Simulation summary

monoclinic Ba5GeN2 (P21/m) by r²SCAN (remark: the magnetic order is undecided) => largest atomic moment 0.05 μB, magnetisation 0.01 T, size of the spin polarisation at Fermi level 0.00 %
monoclinic Nb2Te3 (C2/m) by r2SCAN+rVV10 => density 7.62 g/cm³, energy above competing phases 19 meV/atom, cohesive energy 4.75 eV/atom, states at Fermi level 0.41 per eV per atom
orthorhombic BaMoAgP3 (C2221) by r²SCAN => formation energy -0.51 eV per atom
orthorhombic AcCoNi4 (Cmmm) by GGA-PBEsol => formation energy -0.12 eV per atom